Simulation summary

Compound & Symmetry & System & Method & Remark & Result \\
\hline
wurtzite GaN & P63mc & B on Ga's site next to Mn on Ga's site, charge -1, spin 5/2, about C1 symmetry, nucleus: Mn with 4 N at 2.07 to 2.12 Å, part of the defect and with the most spin & PBEsol on HSE06 geometries & not checked against measurements & manganese-55 quadrupolar coupling constant 10.9 MHz \\
anatase (TiO$_{2}$) & - & $\mathrm{Mn_{Ti}}$, charge -2, spin 5/2, about D2d symmetry, nucleus: Mn with 6 O at 2.05 to 2.19 Å, part of the defect and with the most spin & HSE06 & not checked against measurements & manganese-55 quadrupolar coupling constant 17.4 MHz; η$_{Q}$ 0.00 \\